Calculated properties

HfO2 (Pca21), (100) surface, 10.4 Å film | HSE06@PBE | electron affinity: 2.42 eV [measured: HfO2 (phase not stated): electron affinity 2.7 eV]
ordered In$_{0.5}$Ga$_{0.5}$Se (P-3m1), isolated sheet, layer count 1 | LDA (remark: doubtful) | electron affinity: 4.82 eV
PbF2 (Fm-3m), (111) surface, 6.8 Å film | GGA-PBEsol | electron affinity: 2.04 eV
zinc-blende CdS (F-43m), (110) surface, 8.3 Å film | HSEsol | electron affinity: 4.15 eV [measured: CdS (P63mc): electron affinity 4.5 eV]
ordered Li$_{2}$S$_{0.5}$Se$_{0.5}$(11-20) (R-3m), 8.3 Å thick film | LDA | electron affinity: 2.32 eV
NaI(1 1 0) (Fm-3m), 11.3 Å thick film | r²SCAN | electron affinity: 1.87 eV [measured: NaI (Fm-3m): electron affinity 1.5 eV]
O1-NiO$_{2}$, isolated sheet, 2-layer-thick film | PBE+D3(BJ) | electron affinity: 7.01 eV
baddeleyite (ZrO$_{2}$), (0 0 1) face, 7.8 Å thick film | GGA-PBEsol | electron affinity: 3.29 eV [measured: ZrO2 (phase not stated): electron affinity 2.07 eV]
ordered HgSe$_{0.5}$Te$_{0.5}$(11-20) (P3m1), 6.6 Å thick film | PBE+D3(BJ) | electron affinity: 4.08 eV
sinoite (Si$_{2}$N$_{2}$O), (1 1 0) face, 9.4 Å thick film | HSE06@PBE | electron affinity: 2.60 eV
MgSnI$_{5}$Br, isolated sheet | GGA-PBE (remark: doubtful) | electron affinity: 5.38 eV
Hf$_{3}$Se$_{5}$Te, isolated sheet | LDA | electron affinity: 5.14 eV
rhombohedral CrCl$_{3}$ (R-3), isolated sheet, 2-layer-thick film | HSE | electron affinity: 4.56 eV
ordered ZnSe$_{0.5}$Te$_{0.5}$(11-20) (P3m1), 4.2 Å thick film | LDA | electron affinity: 3.12 eV
Mg$_{2}$SnS$_{3}$(10-10) (P-3m1), 9.8 Å thick film | HSE06@PBE | electron affinity: 3.04 eV
Cd$_{2}$ZnS$_{2}$Se(11-20) (P3m1), 6.2 Å thick film | LDA | electron affinity: 4.31 eV
SnHfS$_{3}$(0 1 0) (Pnma), 5.5 Å thick film | HSE | electron affinity: 3.89 eV
In4AlP2As3 (C2), (100) surface, 18.7 Å film | SCAN | electron affinity: 3.48 eV
chalcopyrite CuInSe$_{2}$(1 1 0), 6.1 Å thick film | r²SCAN | electron affinity: 4.36 eV [measured: CuInSe2 (I-42d): electron affinity 4.58 eV]
SbAsI6 (R3), sheet, 2 layers | LDA (remark: doubtful) | electron affinity: 3.96 eV
Ga$_{2}$O$_{3}$, film, in (0001) orientation,, thickness ≈ 9 Å, Sc substituted for the outermost Ga | GGA-PBE | electron affinity: 1.39 eV
HfZrO4 (P21/c), (001) surface, 10.7 Å film | LDA | electron affinity: 3.35 eV
diamond cubic Si(0 0 1) (Fd-3m), H-terminated 9.6 Å slab | optB86b-vdW | electron affinity: 3.90 eV
ordered Ge$_{0.5}$Si$_{0.5}$O$_{2}$(1 1 0) (C222$_{1}$), 15.2 Å thick film | HSE | electron affinity: 3.78 eV
ordered Cd$_{0.75}$Zn$_{0.25}$O(0 1 0) (C2/m), 4.9 Å thick film | GGA-PBE | electron affinity: 4.85 eV
GeSi3 (P2/m), (001) surface, 13.4 Å film, hydrogen-capped | revPBE | electron affinity: 3.65 eV
ordered Sn$_{0.5}$Ge$_{0.5}$Te$_{0.25}$Se$_{0.75}$, isolated sheet | r2SCAN+rVV10 (remark: doubtful) | electron affinity: 3.80 eV
LaI3 (R-3), sheet, 2 layers | HSE06@PBE | electron affinity: 2.38 eV
BiP$_{2}$V$_{3}$C$_{6}$, isolated sheet | HSEsol (remark: doubtful) | electron affinity: 5.89 eV
ordered Sn$_{0.25}$Ge$_{0.75}$(11-20) (R3m), H-terminated 6.4 Å slab | r2SCAN+D3(BJ)-ATM | electron affinity: 3.63 eV
NaSbTe$_{2}$(11-20) (R-3m), 8.7 Å thick film | LDA | electron affinity: 4.01 eV
fluorite CdF2 (Fm-3m), (111) surface, 9.3 Å film | r²SCAN | electron affinity: 4.69 eV [measured: CdF2 (fluorite, Fm-3m): electron affinity 4 eV (single crystal, photoemission yield)]